We ran HSE06+D3 on alpha-SnO (P4/nmm) and found that its formation energy per atom is -1.29 eV/atom. Measurements on it find a formation enthalpy of -285.8 kJ/mol (298 K).